First-principles data

According to PBE+D3(BJ), trigonal ordered GaTe₀.₂₅Se₀.₇₅ in P3m1, #156 (at a pressure of 2 GPa) has a mean atomic volume of 25 Å3/atom.

According to PET-OMAD-S+D3(BJ) (machine-learned potential), tetragonal ordered Sc₀.₇₅Al₀.₂₅N in P4/mmm, #123 (under uniaxial strain of +2.4% in the [110] direction) has an E(ε) − E(0) of 7.006 meV per atom and a tension-positive uniaxial stress of 8.634 GPa.

According to AM05, a sheet of RuNiCl₆ has an ionization energy of 6.1 eV.

At the rev-vdW-DF2 level, monoclinic ordered Sn₀.₁₂₅Ge₀.₈₇₅Se in Cm, #8 (under uniaxial strain of +2% in the [100] direction) shows a cell length a of 9.021 Å, a b-axis lattice constant of 7.783 Å, a c-axis length of 11.04 Å, a crystal density of 5.395 g/cc, an average nearest-neighbour interatomic distance of 2.602 Å and a distance from tin to the closest atom in its first coordination shell of 2.789 Å.